Calculations on Ni3PdSb3 (Cmcm, #63) with r2SCAN+rVV10 yield a density of 9.32 g/cm³, an energy above competing phases of 64 meV/atom, a cohesive energy of 4.17 eV/atom and a states at Fermi level of 0.50 per eV per atom. With r2SCAN+rVV10, we obtain for BiPtS3 (C2/m, #12) a density of 6.99 g/cm³, an energy above competing phases of 127 meV/atom and a cohesive energy of 3.92 eV/atom.